When the neutral point defect Ba_Sr in rhombohedral BaSrBiAt in R3m, rhombohedral (28-atom cell, from the pure elements) is calculated with r2SCAN+D3(BJ), the formation enthalpy is -0.19 eV.
When the (100) surface plane of tetragonal yttrium nitride (Y4N3) in I4/mmm, tetragonal (4.9 Å film) is calculated with PET-OMAD-S (machine-learned potential), the E_surf is 0.86 J/m^2.
When KBrF4 in I4/mcm is calculated with SCAN0, the calculated largest spacing between adjacent energy levels near the Fermi level is 6.100 eV and the calculated highest occupied to lowest unoccupied eigenvalue gap is 6.100 eV.
We ran hybrid DFT (HSE06) on rhombohedral scandium indium nitride (Sc6InN7) in R-3, rhombohedral and found that its calculated largest spacing between adjacent energy levels near the Fermi level is 1.702 eV and its calculated highest occupied to lowest unoccupied eigenvalue gap is 1.702 eV.
We ran hybrid DFT (HSE06) on the (110) surface plane of cubic potassium nickel fluoride (K2NiF6) in Fm-3m, cubic (5.7 Å film) and found that its E_vac − E_CBM is 5.26 eV.
We ran r2SCAN+D3(BJ) on the point defect Ge_P in orthorhombic PNF2 in Cmc21, orthorhombic (1 in 8) and found that its lattice constant a is 8.450 angstrom, its length of lattice vector b is 5.218 angstrom, its cell length c is 4.966 angstrom, its average distance from the dopant site to its 4 nearest neighbors is 1.755 angstrom and its ΔV/V (per-atom volumes) is 1.991 %.
We ran HSE03 on the (110) surface of CoNiAs in F-43m (3.8 Å film) and found that its WF is 4.62 eV.
We ran PBEsol+DMFT on a 2D slab of beta-H2CoO2 (3 layers) and found that its calculated band gap E_g is 2.17 eV.
We ran hybrid DFT (HSE06) on the (10-10) surface plane of trigonal magnesium cadmium zinc sulfide (MgCd2Zn3S6) in P31m, trigonal (17.6 Å film) and found that its E_vac − E_CBM is 3.57 eV.
We ran PET-OMat-S+D3(BJ) (machine-learned potential) on Au2CdSiSe4 in Pmn21 and found that its average volume per atom is 24.6 Å³/atom.
When the point defect Ag_Hg in tetragonal Cd2Hg2SeTe3 in P-4m2, tetragonal (1 in 8) is calculated with PBEsol+D3(BJ) (remark: doubtful: it includes the strain energy of another functional's geometry), the substitutional energy is 0.79 eV.
When Ti3AuN in Pm-3m is calculated with DFT (PBEsol), the density of states N(E) averaged over approximately E_F ± 0.4 eV is 0.858 states/eV per atom, the spin polarization near E_F is 2.13 % and the maximum site-projected spin moment is 0.035 μ_B.
We ran optB88-vdW on orthorhombic SrPd2As2P2 in Immm, orthorhombic and found that its density of states N(E) averaged over approximately E_F ± 0.4 eV is 0.308 states/eV per atom.
We ran SevenNet-l3i5 (machine-learned potential) on the (110) surface plane of cubic cesium thallium manganese chloride (Cs2TlMnCl6) in Fm-3m, cubic (11.2 Å film) and found that its E_surf is 0.09 J/m^2.
We ran r2SCAN+SOC on the neutral point defect In_As in monoclinic InGa3As2Sb2 in C2, monoclinic (32-atom cell, from the pure elements) (remark: doubtful: it includes the strain energy of another functional's geometry) and found that its formation enthalpy is 1.87 eV.
We ran DFT (PBEsol) on the neutral point defect V_Cd (site 3 of 3) in rhombohedral cadmium selenide (CdSe) in R3m, rhombohedral (24-atom cell, Se-rich) (remark: doubtful) and found that its formation enthalpy is 2.20 eV.
We ran DFT (r2SCAN) on the point defect Na_Pt (site 1 of 2) in D024 TiPt3 (2.78% Na) and found that its lattice constant a is 5.554 angstrom, its cell length c is 9.058 angstrom, its average distance from the dopant site to its 12 nearest neighbors is 2.802 angstrom and its ΔV/V (per-atom volumes) is 0.277 %.
When rhombohedral cesium potassium cadmium phosphide (Cs2K2CdP2) in R-3m, rhombohedral is calculated with hybrid DFT (HSE06), the calculated band gap E_g is 1.36 eV.
When tetragonal Mg-Ru-Al compound MgRu2Al3 in P4/mmm, tetragonal is calculated with SG4 (remark: doubtful), the density of states N(E) averaged over approximately E_F ± 0.4 eV is 0.301 states/eV per atom.
When the neutral point defect V_Cu (6-fold site) in monoclinic Ca-Cu-Zn compound Ca3Cu7Zn2 in C2/m, monoclinic (36-atom cell) is calculated with DFT (PBEsol), the density of states N(E) averaged over approximately E_F ± 0.4 eV is 0.462 states/eV per atom.
When the point defect Co_Ni in monoclinic iron nickel selenide (FeNiSe4) in C2/m, monoclinic (1 in 6) is calculated with DFT (r2SCAN), the density of states N(E) averaged over approximately E_F ± 0.4 eV is 0.514 states/eV per atom, the spin polarization near E_F is -13.30 %, the total spin magnetic moment of the cell is 13.05 μ_B and the maximum site-projected spin moment is 2.453 μ_B.
We ran DFT (PBEsol) on the (0001) surface plane of rhombohedral magnesium nickel oxide (MgNiO3) in R-3, rhombohedral (13.5 Å film) and found that its VBM depth below vacuum is 7.07 eV.
We ran optB88-vdW on a sheet of InAlTe3 in R3m (1 layer) and found that its density of states N(E) averaged over approximately E_F ± 0.2 eV is 0.352 states/eV per atom.
When triclinic Na4NiTeO6 in P-1, triclinic is calculated with DFT (PBEsol), the maximum site-projected spin moment is 1.544 μ_B.